ferrotapiolite (Ta2FeO6) by r2SCAN+U -> m_e* in the ab plane 2.8 mₑ, electron effective mass along the c axis 1.1 mₑ
monoclinic NpSr2K2O6 (C2/m, no. 12) by DFT (r2SCAN) -> electron effective mass along [100] 17 mₑ, effective electron mass in the b direction 32 mₑ
NaIn(AsO4)F (C2/c) by DFT (r2SCAN) -> effective electron mass in the b direction 0.40 mₑ, m_e* at 12° from [101] 0.42 mₑ, m_e* at 5° from [10−1] 0.46 mₑ
CaFe3Si2O8(OH) (P21/c) by r2SCAN+U -> electron effective mass along [100] 3.9 mₑ
C24H16N8O12 (P-1) by r2SCAN+rVV10 -> electron effective mass along a direction 2° from [100] 3.3 mₑ, conduction-band effective mass 4° off the ac-plane normal 17 mₑ, electron m* at 7° relative to the c axis 44 mₑ
Cs2GaH5 (I4mm) by DFT (r2SCAN) -> m_e* in the ab plane 1.0 mₑ, electron effective mass along the c axis 0.78 mₑ
monoclinic WO2IBr (Cc, no. 9) by r2SCAN+rVV10 -> electron effective mass along the c axis 0.26 mₑ, effective electron mass in the b direction 0.35 mₑ
tetragonal MoK3H8 (I-42m, no. 121) by DFT (r2SCAN) -> m_e* in the ab plane 4.5 mₑ, electron effective mass along the c axis 4.1 mₑ
monoclinic VRb2SeS2 (C2/m, no. 12) by r2SCAN+rVV10 -> electron effective mass at 20° from the normal to the ab plane 1.5 mₑ, electron effective mass along a direction 20° from [100] 3.3 mₑ, effective electron mass in the b direction 6.3 mₑ
hexagonal Bi3Ca5H (P63/mcm, no. 193) by r2SCAN+rVV10 -> m_e* in the ab plane 2.9 mₑ, electron effective mass along the c axis 0.72 mₑ
monoclinic Sm3NdS6 (P21/m, no. 11) by r2SCAN+rVV10 -> effective electron mass in the b direction 0.44 mₑ, electron effective mass at 2° from the normal to the ab plane 0.92 mₑ, electron effective mass along a direction 2° from [100] 1.9 mₑ
rhombohedral InTl2NaBr6 (R-3, no. 148) by r2SCAN+rVV10 -> m_e* in the ab plane 1.2 mₑ, electron effective mass along the c axis 0.56 mₑ